Calculated properties

Compound & Symmetry & System & Functional & Remark & Result & expt. \\
\hline
ZnTe & R-3m, rhombohedral & isolated sheet, 1 layer thick & mTASK & - & conduction band minimum below the vacuum level 3.31 eV & ZnTe (F-43m): electron affinity = 3.5 eV (300 K) \\
La$_{2}$GaSi$_{5}$ & Amm2, orthorhombic & - & PET-MAD-S 1.6 (machine-learned potential) & - & atomic volume 19.8 Å³/atom & - \\
MnCo$_{4}$Pd & P2/m, monoclinic & - & r²SCAN & without LO-TO splitting & top zone-centre optical mode 307 cm^-1 & - \\
ordered ZnTe$_{0.4}$S$_{0.2}$Se$_{0.4}$ & P1, triclinic & - & r²SCAN & - & a 5.786 angstrom; lattice parameter b 7.086 angstrom; cell parameter along the c axis 7.086 angstrom & - \\